First-principles data

Within HSE06+D3(BJ), trigonal HfS2Se4Zr2 in P3m1 (remark: doubtful: it includes the strain energy of another functional's geometry) is found to have a formation energy of -1.64 eV/atom.
trigonal AuTe2Y in P-3m1 was studied in r2SCAN, where its formation energy equals -0.93 eV/atom.
Within r2SCAN, PtPdZnGa in P4mm is found to have a formation energy of -0.59 eV/atom.
Within PBEsol, monoclinic Cu3In3Ni4 in P2/m is found to have a formation energy of 0.05 eV/atom.
Within AM05, cubic GaMn2Ta in Fm-3m is found to have a formation energy of -0.25 eV/atom.
rhombohedral B2Cr in R-3m was studied in rMS-RPBEl, where its formation energy equals -0.32 eV/atom. When B2Cr (hexagonal, P6/mmm) is measured, the formation enthalpy is -30 kcal/mol, or -0.434 eV/atom.
Within LDA, tetragonal PSiV in P4/nmm is found to have a formation energy of -0.62 eV/atom.
monoclinic ordered Cd2Sn0.5Si0.5O4 in P2/m was studied in HSE06, where its formation energy equals -1.52 eV/atom.
Within PET-MAD-S 1.6 (machine-learned potential), monoclinic SSe3SnW in Pm (remark: doubtful: it includes the strain energy of another functional's geometry) is found to have a formation energy of -0.40 eV/atom.
K2NaSnOF5 in I4mm was studied in SCAN+rVV10 (remark: doubtful: it includes the strain energy of another functional's geometry), where its formation energy equals -2.77 eV/atom.
Within PET-MAD-S 1.6 (machine-learned potential), Cs4Na2SbP in P-6m2 is found to have a formation energy of -0.45 eV/atom.
orthorhombic HfNV2 in Cmmm was studied in mBEEF, where its formation energy equals -0.81 eV/atom.
monoclinic ordered Zr0.5Ti1.5CoSi in Pm was studied in r2SCAN, where its formation energy equals -0.56 eV/atom.
Within OFR2, hexagonal Ir6TaV in P-6m2 (remark: doubtful: it includes the strain energy of another functional's geometry) is found to have a formation energy of -0.59 eV/atom.
Within PBEsol, rhombohedral AgAu8In3 in R3m is found to have a formation energy of -0.03 eV/atom.
Within LDA, monoclinic Bi2Ge2O7 in C2/m is found to have a formation energy of -1.66 eV/atom.
Within r2SCAN, Cs2TiBr4I2 in Immm is found to have a formation energy of -1.75 eV/atom.
orthorhombic As3Fe2Ti2Zr2 in Imm2 was studied in HSE06 (remark: doubtful: it includes the strain energy of another functional's geometry), where its formation energy equals -0.84 eV/atom.
Within HSE06, orthorhombic Br2Cl2CuInTl in Cmcm (remark: doubtful: it includes the strain energy of another functional's geometry) is found to have a formation energy of -0.69 eV/atom.
tetragonal ordered PbS0.25Se0.5Te0.25 in I-42m was studied in TM, where its formation energy equals -0.20 eV/atom.
tetragonal Co4Ti3V in P4/mmm was studied in PBEsol, where its formation energy equals -0.32 eV/atom.
orthorhombic CuPd2Sn in Pmmm was studied in WC (remark: doubtful: it includes the strain energy of another functional's geometry), where its formation energy equals -0.32 eV/atom.
tetragonal MgMoZr2 in P4/mmm was studied in r2SCAN, where its formation energy equals -0.02 eV/atom.
Within PBEsol+D3(BJ), CuInTe2 in I-42d (remark: doubtful: it includes the strain energy of another functional's geometry) is found to have a formation energy of -0.12 eV/atom. Experimentally, CuInTe2 (I-42d) has a formation enthalpy of -107.1 kJ/mol, or -0.2775 eV/atom.